Computed values

| compound | space group | case | experimental value | theory | remark | result |
|---|---|---|---|---|---|---|
| Pt3Al4 | #12 | - | - | DFT-r2SCAN | - | N(E) within ~0.4 eV of E_F 0.338 states/eV per atom |
| SiC | #119 | under -1.2% of biaxial strain in the (001) plane | - | DFT-PBE | - | length of lattice vector a 3.060 angstrom; c lattice constant 4.414 angstrom |
| Sn2Si3C4Ge | #160 | - | - | DFT-PBEsol | - | cell volume per atom 14.4 Å³/atom |
| PtRu2GaAl2 | Cmmm | (100) surface, 4.2 Å film | - | DFT-PBE | - | WF 4.81 eV |
| Fe3Sn | #225 | (110) face, 4.2 Å film | - | DFT-PBEsol | - | net magnetization 1.79 μB/atom |
| AlSb | F-43m | (110) surface, 19.8 Å film | bulk AlSb (zincblende, F-43m): smallest direct gap 2.4 eV | PW91 | - | calculated minimum direct band gap 1.306 eV |
| YNi2B2C | #139 | neutral missing boron atom, 30-atom cell | - | rev-vdW-DF2 | - | N(E) within ~0.4 eV of E_F 0.322 states/eV per atom |
| PdNiGe2 | #31 | - | - | SevenNet-0 (machine-learned potential) | - | lowest ω_opt(Γ) (< 0 if imaginary) 58.58 1/cm |
| NbSi3C4 | #160 | (11-20) face, 6.3 Å film | - | DFT-r2SCAN | - | electron affinity (EA) 4.19 eV |
| Ge3Si | P3m1 | neutral Ge-on-Si antisite, 36-atom cell, Ge-rich | - | DFT-PBEsol | doubtful | formation energy E_f 0.11 eV |
| NbMoN2 | P63/mmc | Pb substituting for Nb, 1 in 8 | - | PET-MAD-S 1.6 (machine-learned potential) | - | substitution energy 5.10 eV |
| MgNiO2 | #166 | - | - | DFT-PBE | - | maximum local spin moment 1.551 μB |
| CsTlTiF6 | #156 | - | - | DFT-HSE06 | doubtful: it includes the strain energy of another functional's geometry | mixing enthalpy with respect to P-3m1 Tl2TiF6 and P-3m1 Cs2TiF6 0.525 meV atom⁻¹ |
| ferrite (Fe) | - | - | a = 2.867 Å (α (bcc), 298 K, ferromagnetic, slight tetragonality neglected) | DFT-PBE | - | length of lattice vector a 2.843 angstrom |
| Al6As4SbP | #21 | - | - | DFT-PBEsol | doubtful | low-frequency dielectric constant 11.9 |
| beta-Ge3N4 | #176 | (0001) face, 4.6 Å film | - | HSE06@PBE | - | electron affinity (EA) 5.38 eV |
| ordered Ge1.5Si1.5N4 | #9 | boron replacing germanium (site 1 of 3), 1 in 6 | - | DFT (LDA) | doubtful | total spin moment m_s of the cell 0.430 μB; maximum local spin moment 0.075 μB |
| Ba3ZrHf2O9 | #123 | neutral missing barium atom (site 1 of 2), 30-atom cell, from the pure elements | - | DFT-PBE | doubtful: it includes the strain energy of another functional's geometry | formation energy E_f 8.26 eV |
| MgHg2 | #139 | - | - | DFT-PBEsol | - | N(E) within ~0.2 eV of E_F 0.274 states/eV per atom; ⟨v_F⟩ 10.31 10⁵ m/s |
| BAs | #42 | two-dimensional structure, 4 layers | - | rVV10 | - | ionization potential 4.68 eV |
| Co | - | (001)-cut slab, about 14 Å thick, with Ni for the outermost Co | - | DFT-PBEsol | - | nearest-neighbor distance averaged over all atoms 2.416 angstrom; thickness between the outermost atoms 11.97 angstrom; nearest-neighbor distance between a substituted site and the rest of the film 2.394 angstrom |
| Zn2InGaAl2O8 | C2/m | - | - | MACE-MPA-0+D3(BJ) (machine-learned potential) | - | cell volume per atom 10.7 Å³/atom |
| Ge-I | - | neutral vacancy, 32-atom cell, from the pure elements | Ge (Fd-3m): vacancy formation energy 2 eV (quenching) | SevenNet-0 (machine-learned potential) | - | formation energy E_f 0.97 eV |
| Cu2CdSn | #187 | (11-20) face, 6.3 Å film | - | DFT-PBE | - | calculated bandgap 0.00 eV |